Hf3Bi [Pm-3n]; r2SCAN+rVV10; formation energy: -0.08 eV per atom
AuS [I4_1/a]; HSE06; calculated band gap: 0.89 eV
YTa2N4 [Cmcm]; r2SCAN; volume: 11.7 Å³ per atom
Bi2PTe3IBr2 [Cm]; HSE06; calculated least direct gap: 1.48 eV
Ba4Pt [R-3m]; r2SCAN+rVV10; spin polarisation of the current, negative for the minority spin: 35 %; root-mean-square Fermi velocity: 1.57 10⁵ m/s; lowest plasma frequency of any direction: 0.78 eV; resistivity times mean free path: 118.5 10⁻¹⁶ Ω m²; resistivity times mean free path, along the best axis: 106.3 10⁻¹⁶ Ω m²; resistivity times mean free path, along the worst axis: 153.5 10⁻¹⁶ Ω m²
B4O3N2 [Cm]; r2SCAN+rVV10; density: 2.36 g/cm³; energy above competing phases: 47 meV/atom; cohesive energy: 6.83 eV/atom
VWO5 [P-1]; r2SCAN+U; largest atomic moment: 0.71 μB; magnetisation: 0.00 T; lead of parallel spins over the best other order: -4 meV per magnetic atom
(110) TeSeO4 surface [P4_2/n]; r2SCAN+rVV10; ionization energy: 8.33 eV
Co4Mn19S14 [Amm2]; r2SCAN; largest atomic moment: 4.22 μB; magnetisation: 0.36 T; size of the spin polarisation at Fermi level: 82 %; lead of parallel spins over the best other order: -127 meV per magnetic atom
HgZnSnTe4 [P-42_1m]; r2SCAN+rVV10; shear modulus: 16 GPa; Young's modulus: 40 GPa
LiAlSi7As2 [P3m1], temperature: 300; HSE06; lattice thermal conductivity along c at 300 K by the Boltzmann equation in HSE06: 4.30 W/(m K)
MgHgCd2Se4 [I-42m]; r2SCAN+rVV10; magnetic moment: 0.00 μB per atom
VF4 [P2_1/c]; r2SCAN+U+rVV10; magnetic moment: 0.00 μB per atom
HfTi3W2Al2 [Pn-3m]; PBEsol; volume: 16.3 Å³ per atom
Li5In10As [P4/mmm]; r2SCAN+rVV10, from the optical spectrum; plasma energy of the free electrons: 6.10 eV
ZnNiO2 [P4/mmm], temperature: 300, grain: 20; Boltzmann equation in r2SCAN+U; mean width of the phonons, as a share of their frequency, at 300 K by the Boltzmann equation in r2SCAN+U: 3.20 %; share of the lattice thermal conductivity that is tunnelling between modes at 300 K by the Boltzmann equation in r2SCAN+U: 1.84 %